Calculated properties

1. dried amorphous SiO2 surface exposing strained Si sites (free OH density 1.4 nm⁻²), reaction SiH3Cl → SiH3* + Cl*, 1.45 nm² cell, gas at 10 Pa: transition-state theory on rev-vdW-DF2//r²SCAN+rVV10 (remark: this method missed its lab check on sticking probabilities; one patch of a glass that a learned potential made; the slab has a lower form) log10 of the site-normalised net rate (s⁻¹) at 150 °C, parallel reactions not considered -2.6, log10 of the site-normalised net rate (s⁻¹) at 250 °C, parallel reactions not considered -2.1, log10 of the site-normalised net rate (s⁻¹) at 350 °C, parallel reactions not considered -1.6, log10 of the site-normalised net rate (s⁻¹) at 450 °C, parallel reactions not considered -1.3
2. bare C54-TiSi2(001), reaction SiMe2(NMe2)2 → C6H17N2Si* + H* (by C-H scission; SiMe2(NMe2)2 = bis(dimethylamino)dimethylsilane), 1.57 nm² cell, gas at 10 Pa: transition-state theory on r²SCAN+rVV10 (remark: this method missed its lab check on sticking probabilities; assumes that the H is carried off; other bonds change too; the slab has a lower form) log10 of the site-normalised net rate (s⁻¹) at 150 °C, parallel reactions not considered 1.5, log10 of the site-normalised net rate (s⁻¹) at 250 °C, parallel reactions not considered 0.6, log10 of the site-normalised net rate (s⁻¹) at 350 °C, parallel reactions not considered -0.1, log10 of the site-normalised net rate (s⁻¹) at 450 °C, parallel reactions not considered -0.5
3. bare Ru(0001), reaction Ru(tmm)(CO)3 → Ru(tmm)(CO)2* + CO* (Ru(tmm)(CO)3 = tricarbonyl(trimethylenemethane)ruthenium) at a full inhibitor layer of butylamine (bound by BuNH2 → C4H10N* + ½ H2; 2.5 per nm²), 1.57 nm² cell, gas at 10 Pa: transition-state theory on optB88-vdW//r²SCAN+rVV10 (remark: not checked against measurements; from a constrained structure, not a true saddle; the inhibitors move aside, over an unknown barrier; the rate leaves out the wait in a deeper state, so may be far too fast; the top may be a constrained point on the way into the layer; with estimated vibrations) log10 of the site-normalised net rate (s⁻¹) at 150 °C, parallel reactions not considered -6.9, log10 of the site-normalised net rate (s⁻¹) at 250 °C, parallel reactions not considered -5.7, log10 of the site-normalised net rate (s⁻¹) at 350 °C, parallel reactions not considered -4.9
4. bare Mo(110), reaction MoOCl4 → MoOCl3* + Cl* at a full inhibitor layer of bis(dimethylamino)dimethylsilane (bound by SiMe2(NMe2)2 → SiC6H17N2* + ½ H2; 2.0 per nm²), less one molecule per cell,, 1.54 nm² cell, gas at 10 Pa: transition-state theory on r²SCAN+rVV10 (remark: not checked against measurements; other bonds change too; with estimated vibrations) log10 of the site-normalised net rate (s⁻¹) at 250 °C, parallel reactions not considered 4.2, log10 of the site-normalised net rate (s⁻¹) at 400 °C, parallel reactions not considered 4.1, log10 of the site-normalised net rate (s⁻¹) at 550 °C, parallel reactions not considered 4.1
5. amorphous Si3N4 with 4.3×10¹⁴ cm⁻² NH2 and 4.3×10¹⁴ cm⁻² NH, reaction [C4H7O2]* + MoCl5 → Cl* + [C4H7O2]MoCl4 at a full inhibitor layer of butanoic acid (bound by nPrCOOH + NH2* → C4H7O2* + NH3; 4.3 per nm²), 1.16 nm² cell, gas at 10 Pa: transition-state theory on optB88-vdW//r²SCAN+rVV10 (remark: not checked against measurements; a structure isn't fully relaxed; from a constrained structure, not a true saddle; its edge-sharing tetrahedra may be unusually reactive; its electronic state is in doubt; one patch of a glass that a learned potential made; other bonds change too; the final products' energy is unknown; the slab has a lower form; with estimated vibrations) log10 of the site-normalised net rate (s⁻¹) at 250 °C, parallel reactions not considered -37.2, log10 of the site-normalised net rate (s⁻¹) at 400 °C, parallel reactions not considered -29.4, log10 of the site-normalised net rate (s⁻¹) at 550 °C, parallel reactions not considered -24.4
6. pristine TiN(100), reaction [C2H5O]* + MoOCl4 → Cl* + [C2H5O]MoOCl3 at a full inhibitor layer of ethanol (bound by EtOH → C2H5O* + ½ H2; 6.7 per nm²), 1.78 nm² cell, gas at 10 Pa: transition-state theory on rev-vdW-DF2//r²SCAN+rVV10 (remark: not checked against measurements; each molecule is taken to wait as the bound ion; from a constrained structure, not a true saddle; the adsorbed precursor is ionized, so this holds only at about one per cell; with estimated vibrations) log10 of the site-normalised net rate (s⁻¹) at 250 °C, parallel reactions not considered -11.4, log10 of the site-normalised net rate (s⁻¹) at 400 °C, parallel reactions not considered -9.1, log10 of the site-normalised net rate (s⁻¹) at 550 °C, parallel reactions not considered -7.8
7. amorphous HfO2 surface bearing 6.7 OH groups per nm², reaction Ru(tmm)(CO)3 → Ru(tmm)(CO)2* + CO (Ru(tmm)(CO)3 = tricarbonyl(trimethylenemethane)ruthenium) at a full inhibitor layer of acetylacetone (enol) (bound by Hacac + OH* → C5H7O2* + H2O; 3.3 per nm²), 1.19 nm² cell, gas at 10 Pa: transition-state theory on r²SCAN+rVV10 (remark: not checked against measurements; from a constrained structure, not a true saddle; one patch of a glass that a learned potential made; the final products' energy is unknown; with estimated vibrations) log10 of the site-normalised net rate (s⁻¹) at 150 °C, parallel reactions not considered -44.2, log10 of the site-normalised net rate (s⁻¹) at 250 °C, parallel reactions not considered -35.8, log10 of the site-normalised net rate (s⁻¹) at 350 °C, parallel reactions not considered -30.1
8. amorphous Al2O3 surface bearing 7.2 OH groups per nm², reaction O-[C3H9Si]* + Mo(MeCp)(CO)2(NO) → O-Mo(CO)2(NO)* + [C3H9Si]MeCp (Mo(MeCp)(CO)2(NO) = dicarbonyl(methylcyclopentadienyl)(nitrosyl)molybdenum) at a full inhibitor layer of (dimethylamino)trimethylsilane (bound by SiMe3(NMe2) + H* → SiC3H9* + C2H7N; 2.7 per nm²), 1.11 nm² cell, gas at 10 Pa: transition-state theory on ωB97M-V//r²SCAN+rVV10 (remark: not checked against measurements; one patch of a glass that a learned potential made; the slab has a lower form; with estimated vibrations) log10 of the site-normalised net rate (s⁻¹) at 150 °C, parallel reactions not considered -33.0, log10 of the site-normalised net rate (s⁻¹) at 250 °C, parallel reactions not considered -27.2, log10 of the site-normalised net rate (s⁻¹) at 350 °C, parallel reactions not considered -23.3
9. native oxide of Co metal (wurtzite CoO(0001) model, 5.7 bridging OH groups per nm²), reaction Ru(EtCp)2 → Ru(EtCp)* + EtCp* (Ru(EtCp)2 = bis(ethylcyclopentadienyl)ruthenium), 1.40 nm² cell, gas at 10 Pa: transition-state theory on HSE06-D3(BJ)//r²SCAN+rVV10 (remark: r2SCAN+rVV10 missed its lab check on sticking probabilities; a lower path may exist; the product can fall back, so it assumes a further step that takes 1 s; the saddle covers only part of the step; with estimated vibrations) log10 of the site-normalised net rate (s⁻¹) at 150 °C, parallel reactions not considered -27.8, log10 of the site-normalised net rate (s⁻¹) at 250 °C, parallel reactions not considered -25.2, log10 of the site-normalised net rate (s⁻¹) at 350 °C, parallel reactions not considered -23.4, log10 of the site-normalised net rate (s⁻¹) at 450 °C, parallel reactions not considered -22.1
10. pristine Pt(111), reaction MoCl5 → MoCl4* + Cl* at a full inhibitor layer of (dimethylamino)trimethylsilane (bound by SiMe3(NMe2) → SiC5H14N* + ½ H2; 1.8 per nm²), 1.67 nm² cell, gas at 10 Pa: transition-state theory on rev-vdW-DF2//r²SCAN+rVV10 (remark: not checked against measurements; an unconfirmed saddle; its electronic state is in doubt; the inhibitors move aside, over an unknown barrier; the product can fall back, so it assumes a further step that takes 1 s; with estimated vibrations) log10 of the site-normalised net rate (s⁻¹) at 250 °C, parallel reactions not considered 0.6, log10 of the site-normalised net rate (s⁻¹) at 400 °C, parallel reactions not considered -2.5, log10 of the site-normalised net rate (s⁻¹) at 550 °C, parallel reactions not considered -4.5
11. amorphous MoO3 slab with a surface OH density of 4.1 per nm², modeling the native oxide on molybdenum, reaction [C2H5O]* + Hf(NMe2)4 → NMe2* + [C2H5O]Hf(NMe2)3 (Hf(NMe2)4 = tetrakis(dimethylamido)hafnium) at a full inhibitor layer of ethanol (bound by EtOH + OH* → C2H5O* + H2O; 3.4 per nm²), 1.46 nm² cell, gas at 10 Pa: transition-state theory on optB88-vdW//r²SCAN+rVV10 (remark: not checked against measurements; from a constrained structure, not a true saddle; its electronic state is in doubt; one patch of a glass that a learned potential made; with estimated vibrations) log10 of the site-normalised net rate (s⁻¹) at 150 °C, parallel reactions not considered 4.1, log10 of the site-normalised net rate (s⁻¹) at 250 °C, parallel reactions not considered 4.1, log10 of the site-normalised net rate (s⁻¹) at 350 °C, parallel reactions not considered 4.0
12. pristine W(110), reaction Si2Cl6 → Si(SiCl3)Cl2* + Cl* at a full inhibitor layer of butanethiol (bound by BuSH → C4H9* + S* + ½ H2; 2.7 per nm²), less one molecule per cell,, 1.48 nm² cell, gas at 10 Pa: transition-state theory on rev-vdW-DF2//r²SCAN+rVV10 (remark: not checked against measurements; the product can fall back, so it assumes a further step that takes 1 s; with estimated vibrations) log10 of the site-normalised net rate (s⁻¹) at 250 °C, parallel reactions not considered 4.1, log10 of the site-normalised net rate (s⁻¹) at 400 °C, parallel reactions not considered 1.6, log10 of the site-normalised net rate (s⁻¹) at 550 °C, parallel reactions not considered -1.3